DFT results

Formula & Symmetry & Functional & Remark & Effective mass of electrons [m_e] \\
\hline
RbCa$_{2}$BO$_{3}$Br$_{2}$ & R32 & r²SCAN & - & 0.52 \\
AlPTeSe$_{3}$ & P1 & r²SCAN & - & 0.62 \\
MgNb$_{2}$O$_{6}$ & C2/m & HISS+SOC & doubtful & 1.50 \\
BaSrGa$_{4}$O$_{8}$ & P$\bar{3}$1m & PBEsol & - & 0.34 \\